{"formula": "hexagonal scandium monoxide", "sg": "P6_3/mmc", "xc": "optB86b-vdW", "D(E) averaged from about 0.2 eV below to about 0.2 eV above EF [states/eV per atom]": 0.331}
{"formula": "Sr2NiCu", "sg": "R3m", "xc": "MACE-MPA-0 (machine-learned potential)", "remark": "without LO-TO splitting", "highest-frequency Γ mode without LO–TO splitting [cm^-1]": 183}
{"formula": "tetragonal SiS2", "sg": "I-42d", "case": "-1.6% biaxial strain in the (110) plane", "xc": "GGA-PBEsol", "E_strain [meV per atom]": 2.054, "⟨σ∥⟩ (tension positive) [GPa]": -0.902}
{"formula": "KTlTe2", "sg": "I4/mcm", "xc": "GGA-PBEsol", "formation energy per atom [eV per atom]": -0.50}
{"formula": "rhombohedral MgSnAsSb", "sg": "R3m", "xc": "optB88-vdW", "volume [Å³/atom]": 31.5}
{"formula": "rhombohedral Pd3Te2", "sg": "R32", "xc": "LDA (VWN)", "D(E) averaged from about 0.2 eV below to about 0.2 eV above EF [states/eV per atom]": 0.341}
{"formula": "tetragonal NaLi2AgHfS4", "sg": "P-42m", "xc": "GGA-PBEsol", "average high-frequency dielectric constant": 3.950, "static refractive index n(0) averaged over directions": 1.987, "double refraction (ne − no)": 0.198}
{"formula": "orthorhombic LaScPt2", "sg": "Amm2", "xc": "PET-MAD-S 1.6 (machine-learned potential)", "GH [GPa]": 26.27, "Young's modulus (Voigt–Reuss–Hill average) [GPa]": 72.23, "isotropic Poisson ratio (VRH)": 0.375, "vL (polycrystal) [km s⁻¹]": 3.470, "isotropic aggregate VS [km s⁻¹]": 1.554, "Debye temperature from elastic constants [K]": 186.5}
{"formula": "orthorhombic Ag5Li", "sg": "Pmmm", "xc": "DFT-LDA", "remark": "without LO-TO splitting", "highest-frequency Γ mode without LO–TO splitting [cm^-1]": 355}
{"formula": "WAl5", "sg": "R32", "case": "+3.6% uniaxial strain along [1-100], other dimensions held", "xc": "EAM (force field)", "remark": "doubtful: it relaxed to a cell whose proportions differ from the given one's by over 8%", "lowest Γ-point phonon frequency excluding acoustic modes (imaginary reported as negative) [cm^-1]": 39.96}
{"formula": "Zr2TiAu", "sg": "P4/mmm", "case": "+0.8% biaxial strain in the (100) plane", "xc": "GGA-PBEsol", "volume [Å³/atom]": 19.5}
{"formula": "NiSi2", "sg": "Fm-3m", "case": "+2.25% biaxial strain in the (110) plane", "xc": "GW (G₀W₀@PBEsol)", "theoretical bandgap [eV]": 0.00}
{"formula": "trigonal SrIrRhO6", "sg": "P312", "xc": "MACE-MPA-0 (machine-learned potential)", "remark": "without LO-TO splitting", "highest-frequency Γ mode without LO–TO splitting [cm^-1]": 598}
{"formula": "rhombohedral HgGa4P4Se", "sg": "R3m", "case": "+1.5% (0001) biaxial strain", "xc": "GGA-PBEsol", "lowest Γ-point phonon frequency excluding acoustic modes (imaginary reported as negative) [cm^-1]": 24.18}
{"formula": "MgZn3Zr4Rh4", "sg": "I4mm", "case": "-0.8% uniaxial strain along [001]", "xc": "r²SCAN", "volume [Å³/atom]": 16.6}
{"formula": "CdSn3", "sg": "I4/mmm", "case": "on the lattice of InSn3", "xc": "r²SCAN", "direction-averaged ωp [eV]": 8.742, "bare in-plane plasma frequency ωp,ab [eV]": 8.406, "intraband plasma energy for polarisation parallel to the c axis [eV]": 9.378, "(ρλ)_avg over directions [10⁻¹⁶ Ω m²]": 8.311, "basal-plane resistivity scaling figure of merit (ρ0λ) [10⁻¹⁶ Ω m²]": 8.972, "c-axis resistivity–mean free path product [10⁻¹⁶ Ω m²]": 7.245}